{"formula": "Hf5Si3", "sg": "P63/mcm", "case": "Lu substituting for Hf (8-fold site), 1 in 20", "xc": "DFT-HSE06", "DOS near E_F (about ±0.4 eV) [states/eV per atom]": 0.360}
{"formula": "CuMnS4Zr", "sg": "Imma, no. 74", "case": "As-for-S substitution (AsS) (next to 1 Cu, 1 Mn and 2 Zr), 1-in-16 replacement", "xc": "DFT-PBEsol", "DOS near E_F (about ±0.4 eV) [states/eV per atom]": 0.454, "spin polarization near E_F [%]": 0.79, "M_tot per cell [μ_B]": 13.02, "largest atomic spin magnetic moment [μ_B]": 3.278}